Crystal & Space group & Method & Result \\
\hline
MoSi2-type ZnTi$_2$ & - & r2SCAN & lowest optical-branch frequency at the BZ center (negative for an imaginary mode) 195.0 cm-1; 300 K lattice-scattering resistivity in the basal plane 44.58 uOhm cm; ρ$_{ph}$(300 K) along c 61.16 uOhm cm; λ$_e$-ph 0.663; mean free path l$_e$ of conduction electrons at 300 K 2.561 nm \\
Ni$_2$AuGa intermetallic & Cmmm & PET-OMat-S (machine-learned potential) & lowest optical-branch frequency at the BZ center (negative for an imaginary mode) 39.36 cm-1 \\
Hg3SeTe2 & P3m1 & r2SCAN & lowest optical-branch frequency at the BZ center (negative for an imaginary mode) 17.04 cm-1 \\
tetragonal YMn2Ge2 & No. 139 & r2SCAN & lowest optical-branch frequency at the BZ center (negative for an imaginary mode) 121.8 cm-1 \\